{"compound": "reaction of Ni(tmeda)Cl₂* with Al(C₂H₅)₃* to form Ni(tmeda)Cl* and Al(C₂H₅)₃Cl* on Al/Ni-terminated NiAl(110)", "system": "tmeda: tetramethylethylenediamine", "method": "RPBE//rev-vdW-DF2", "remark": "this method puts whole depositions too far uphill", "ΔE_rxn (species adsorbed separately) [eV]": -0.69}
{"compound": "amorphous SiO₂ with 4.1 OH/nm²", "system": "reaction O-H* + HfCl4 → O-HfCl3* + HCl at a full inhibitor layer of butylphosphonic acid (bound by BuPO3H2 + OH* → PC4H10O3* + H2O; 3.4 per nm²), less one molecule per cell,, 1.45 nm² supercell, gas pressure 10 Pa", "method": "transition-state theory on rev-vdW-DF2//r2SCAN+rVV10", "remark": "not checked against measurements; one patch of a glass that a learned potential made; the slab has a lower form; with estimated vibrations", "log10[k(250 °C)/s⁻¹] for the adsorbed precursor state reacting": 1.7}
{"compound": "zinc-blende silicon carbide", "system": "rhenium on the silicon site", "method": "DD-RSH-CAM", "remark": "spin-orbit coupling matters here, and is left out; less sure for a partly filled d or f shell", "(2+/+) thermodynamic transition level above the valence band edge [eV]": 0.34, "(2+/+) thermodynamic transition level below the conduction band edge [eV]": 2.10, "(+/0) thermodynamic transition level above the valence band edge [eV]": 2.23, "donor ionization energy (+/0) [eV]": 0.22}
{"compound": "amorphous Ta2O5 with 4.7 OH per nm²", "system": "reaction O-H* + MoOF4 → O-MoF4(OH)*, 1.27 nm² cell", "method": "optB88-vdW//r2SCAN+rVV10", "remark": "r2SCAN+rVV10 missed its lab check on barriers; a lower path may exist; a proton moves first, over the path's highest saddle; one patch of a glass that a learned potential made; other bonds change too; the slab has a lower form", "transition-state energy (relative to the separated reactants, after a proton's move) [eV]": -1.35}
{"compound": "bare Mo(110)", "system": "reaction MoCl5 → MoCl4* + Cl* at a full inhibitor layer of CF3COOH (bound by CF3COOH → C2OF3* + O* + ½ H2; 3.9 per nm²), 1.54 nm² cell", "method": "rev-vdW-DF2//r2SCAN+rVV10", "remark": "not checked against measurements; a product has no bond to the surface, and might desorb; the inhibitors move aside, over an unknown barrier", "reaction energy to the adsorbed products, relative to the separated reactants [eV]": -1.30}
{"compound": "Ru(C₂H₅)(a) → Ru(CH₃CH)(a) + H(a) on the Ru(0001) facet", "method": "rev-vdW-DF2", "remark": "this method missed its lab check", "activation energy from the adsorbed reactant [eV]": 0.42}
{"compound": "Hf–Ir pair (neutral atoms, isolated)", "system": "lowest-lying state found, rV(r)/(Z_1Z_2) in atomic units", "method": "scalar-relativistic r2SCAN", "remark": "not checked against measurements; lacks spin-orbit coupling, which matters here", "ratio of the interatomic potential to the unscreened nuclear Coulomb repulsion at 1.8 Å": -7e-05, "ratio of the interatomic potential to the unscreened nuclear Coulomb repulsion at 2 Å": -0.000148}
{"compound": "ligand substitution [Pd(H₂O)₄]²⁺ + C₂H₃O₂⁻ ⇄ [Pd(C₂H₃O₂)(H₂O)₃]⁺ + H₂O in aqueous medium", "system": "ligand, in any protonation state: acetate", "method": "r2SCAN-D4/SMD//B3LYP-D4 with 12 explicit outer waters", "remark": "the same calculation in ωB97M-V/SMD missed its lab check; the method's mean absolute error on like measurements is 1.9 log units; a structure keeps a stray imaginary mode", "log10 K_assoc at T = 25 °C": 7.0}
{"compound": "Si(001)-(2×1):H", "system": "reaction GaCl3(g) + H* → GaCl2* + HCl(g) (exchange with a surface group; the two bonds swap partners) at a surface Ge atom next to Si, periodic surface cell, 2.36 nm²", "method": "transition-state theory on ωB97M-V//r2SCAN+rVV10 with a CCSD(T) cluster correction", "remark": "not checked against measurements", "log10 of the gas-surface reaction rate in s⁻¹ per free site at a reactant gas pressure of 1 Torr and 400 °C": -2.5, "log10 of the gas-surface reaction rate in s⁻¹ per free site at a reactant gas pressure of 1 Torr and 600 °C": -1.4, "log10 of the gas-surface reaction rate in s⁻¹ per free site at a reactant gas pressure of 1 Torr and 800 °C": -0.6, "log10 of the gas-surface reaction rate in s⁻¹ per free site at a reactant gas pressure of 1 Torr and 1000 °C": 0.0, "log10(k/s⁻¹) from the adsorbed state at 400 °C": 3.8, "log10(k/s⁻¹) from the adsorbed state at 600 °C": 6.0}
{"compound": "decomposition of *CH₂C to *CH₂ and *C over PtSi(011) with Si termination (axis convention b < a < c)", "method": "harmonic transition-state theory on RPBE//rev-vdW-DF2", "base-10 logarithm of the per-site reverse rate constant in s⁻¹ at 300 °C and unit coverages": 4.3}
{"compound": "rhombohedral BaTiO3", "space_group": "R3m", "system": "interstitial Ar", "method": "HSE06 hybrid DFT", "d_min(Ar–Ti), q = +4 [Å]": 2.38}
{"compound": "W(110) (clean surface)", "system": "reaction Hf(NMe2)4 → C8H23HfN4* + H* (by C-H scission; Hf(NMe2)4 = tetrakis(dimethylamido)hafnium) at a full inhibitor layer of methanesulfonic acid (bound by MeSO3H → CH3SO3* + ½ H2; 6.1 per nm²), less one molecule per cell,, 1.48 nm² supercell, gas pressure 10 Pa", "method": "transition-state theory on optB88-vdW//r2SCAN+rVV10", "remark": "not checked against measurements; a lower path may exist; a product has no bond to the surface, and might desorb; an unconfirmed saddle; assumes that the H is carried off; its electronic state is in doubt; the inhibitors move aside, over an unknown barrier; with estimated vibrations", "base-10 logarithm of the per-site net rate in s⁻¹ at 150 °C, assuming no competing reactions": -14.2, "base-10 logarithm of the per-site net rate in s⁻¹ at 250 °C, assuming no competing reactions": -12.8, "base-10 logarithm of the per-site net rate in s⁻¹ at 350 °C, assuming no competing reactions": -11.8}
{"compound": "otherwise H-covered Ge(110)", "system": "band of the bend of GeH bonded to four Ge (2 modes per cell) at the reacting site after the step GeH3* → GeH* + H2(g) (at two bonded surface atoms (Ge-GeH3 and Ge-H)), 1.4 nm² cell", "method": "DFT (PBEsol)", "remark": "the product may have lower forms", "intensity-weighted mean harmonic frequency [1/cm]": 538}
{"compound": "amorphous In-Ga-Zn-O (In:Ga:Zn = 1:1:4)", "system": "Zn atom (neighbours O at 1.88, 2.01 and 2.02 Å; H at 1.63 Å; nearest metal Zn at 2.72 Å; 1.63 Å from the defect) at an O vacancy holding one H (charge -1; as H on metal; the missing O was bonded to 1 Ga and 2 Zn; nearest metals Zn at 1.6 Å, Zn at 1.7 Å, Zn at 2.1 Å, Zn at 2.2 Å and Zn at 3.3 Å)", "method": "r2SCAN ΔSCF", "remark": "not checked against measurements; a learned potential made the glass; it may ionize in a larger cell; metals trap two of the electrons, and in HSE06 such forms are almost never as stable as charge +1; includes a lasting rearrangement of the glass; without the cell's charged background, about 0.2 eV higher per unit of positive charge", "core-electron binding energy shift ΔCEBE of Zn 2p from the Zn mean in the defect-free film [eV]": 0.23}
{"compound": "hydroxylated bixbyite In₂O₃(111) (3.4 bridging OH nm⁻²) after exchange of 3.4 OH nm⁻² for Br", "system": "reaction OH(surface) + 1/2 Br2(g) → Br(surface) + 1/2 O2(g) + 1/2 H2(g), 1.78 nm^2 surface supercell", "method": "HSE06//r2SCAN+rVV10", "remark": "not checked against measurements", "coverage-averaged reaction energy, 0 → this coverage [eV]": 1.22}
{"compound": "amorphous In-Ga-Zn-O (In:Ga:Zn = 2:1:2)", "system": "In atom (bonded to 5 O; 2.68 Å from the defect) at interstitial H (charge -1; as H on metal; nearest metals Zn at 1.7 Å, Zn at 1.7 Å, In at 2.7 Å, In at 3.2 Å and Zn at 3.4 Å)", "method": "LAK on r2SCAN geometries", "remark": "such values missed their lab check, which had only other elements; a learned potential made the glass; usually not the lowest form at this charge", "C_Q (e²qQ/h) of ¹¹⁵In [MHz]": -189}
{"compound": "K adatom on free-standing 1L 1H-WS₂ with a V_W + 3V_S defect complex of adjacent sites, cut from the upper face", "method": "r2SCAN+rVV10", "remark": "not checked against measurements", "crossing barrier from the upper face to the lower face, with the landed adatom as initial state [eV]": 3.45, "out-of-plane diffusion barrier across the sheet from the bottom side, from the landing site [eV]": 3.45}
{"compound": "I2 adsorbed on Si-terminated CoSi2(111)", "method": "optB88-vdW//rev-vdW-DF2", "remark": "the same calculation in rev-vdW-DF2 missed its lab check on binding energies; some starts fell apart, so it may be short-lived", "adsorption Gibbs free energy ΔG_ads(T, p) at T = 200 °C and p = 10 Pa, harmonic approximation [eV]": 0.03, "adsorption Gibbs free energy ΔG_ads(T, p) at T = 300 °C and p = 10 Pa, harmonic approximation [eV]": 0.26, "adsorption Gibbs free energy ΔG_ads(T, p) at T = 400 °C and p = 10 Pa, harmonic approximation [eV]": 0.49}
{"compound": "amorphous InGaZnO4 of low density (4.75 g/cm³)", "system": "O atom (of a hydroxyl; neighbours In at 2.13 Å (which has 5 O), In at 2.14 Å (6 O); H at 0.965 Å; 0.96 Å from the defect) at interstitial H (charge +1; as a hydroxyl; nearest metals In at 2.6 Å, In at 2.7 Å, Zn at 3.0 Å, Zn at 3.6 Å and Zn at 3.8 Å)", "method": "r2SCAN meta-GGA", "remark": "such values missed their lab check; a learned potential made the glass", "¹⁷O C_Q [MHz]": -6.87, "EFG asymmetry parameter η": 0.85}
{"compound": "antiparallel bilayer of CdI2-type PbCl2 on InSe in AbbA BaC stacking", "system": "registry given bottom first, anions in caps, strained to a shared lattice constant a", "method": "optB86b-vdW", "remark": "not checked against measurements", "VBM energy with the top-side vacuum level set to zero [eV]": -5.991, "E_CBM − E_vac (top side) [eV]": -4.673}
{"compound": "α-gallium(III) nitride", "system": "gallium vacancy defect next to an interstitial hydrogen atom, charge -1, spin 1/2, about C1 symmetry, nucleus: Ga with 4 N at 1.93 to 1.95 Å, 1.93 Å from the atom with the most spin", "method": "HSE06 hybrid DFT", "remark": "the isotropic part lacks core polarization", "A_iso(⁶⁹Ga) [MHz]": -103, "⁶⁹Ga anisotropic hyperfine parameter b (A∥ = a + 2b) [MHz]": 1.01}
{"compound": "reaction RhH(CO)4(g) → Rh(s) + 7/4 C(s) + 2 CO2(g) + 1/4 CH4(g)", "method": "optB88-vdW//rev-vdW-DF2", "remark": "this method missed its lab check, putting depositions too far uphill", "reaction energy without zero-point or thermal corrections [eV]": -2.93, "Gibbs reaction energy at 200 °C, all gases at 1 bar each [eV]": -3.12, "Gibbs reaction energy at 300 °C, all gases at 1 bar each [eV]": -3.18, "Gibbs reaction energy at 400 °C, all gases at 1 bar each [eV]": -3.24}
{"compound": "amorphous In-Ga-Zn-O (In:Ga:Zn = 10:1:1)", "system": "Ga atom (bonded to 4 O at 1.79 to 1.87 Å), pristine, quenched model 2", "method": "r2SCAN with semicore states", "remark": "such values missed their lab check; a learned potential made the glass", "⁷¹Ga quadrupole coupling C_Q (eQV_zz/h) [MHz]": -16.0}
{"compound": "CH₃CH₂C(O)CHCHCHCH(a) → CH₃CHC(O)CHCHCHCH(a) + H(a) on the Rh(111) facet", "method": "rev-vdW-DF2", "remark": "not checked against measurements", "ΔE_rxn (species adsorbed separately) [eV]": -0.42}